When the (111) face of Ge (germanium) (H-capped slab of thickness 16.3 Å) is calculated with PBE+D3, the γ (relative to bulk and molecular H2) is 0.415 J/m2.
We ran DFT-PBEsol on the (100) SiGe surface (I-4m2) (H-capped slab of thickness 3.9 Å) and found that its γ (relative to bulk and molecular H2) is 0.253 J/m2.
We ran PET-MAD-S 1.6 (machine-learned potential) on the (110) surface of 3C-SiC (F-43m) (7.7 Å film, hydrogen-capped) and found that its γ (relative to bulk and molecular H2) is 0.073 J/m2.
We ran DFT-PBEsol on the (111) surface of diamond cubic Si (Fd-3m) (12.6 Å film, hydrogen-capped) and found that its γ (relative to bulk and molecular H2) is 0.161 J/m2.